Calculated properties

PBEsol on HSE06 geometries run on polar orthorhombic HfO₂ in No. 29, Ti substitutional on Hf adjacent to a Zr substitutional on Hf (Ti_Hf–Zr_Hf), charge -1, spin 1/2, about C1 symmetry, nucleus: O with 1 Ti at 2.03 Å, 1 Hf at 2.11 Å and 1 Zr at 2.11 Å, 2.03 Å from the atom with the most spin (remark: the electron may be partly the host's own) finished: ¹⁷O Fermi contact term = 5.00 MHz, uniaxial hyperfine constant b of the oxygen-17 nucleus (A∥ = a + 2b) = -0.94 MHz, quadrupolar coupling constant χ of oxygen-17 = 1.60 MHz, N↑ − N↓ in the atom's Voronoi cell = 0.012 electrons
DFT-HSE06 run on theta-Al₂O₃, F substitutional on O adjacent to an O monovacancy (F_O–V_O), charge 0, spin 1/2, on the O site with 3 Al at a mean 1.83 Å and the O site with 3 Al at a mean 1.79 Å, about C1 symmetry, nucleus: O with 3 Al at 1.75 to 1.89 Å, 3.09 Å from the atom with the most spin finished: ¹⁷O Fermi contact term = -37.6 MHz, uniaxial hyperfine constant b of the oxygen-17 nucleus (A∥ = a + 2b) = -4.74 MHz, quadrupolar coupling constant χ of oxygen-17 = 2.78 MHz, quadrupolar asymmetry parameter η_Q = 0.33, N↑ − N↓ in the atom's Voronoi cell = 0.037 electrons, s-projected spin magnetization within the atom's PAW sphere = 0.004 electrons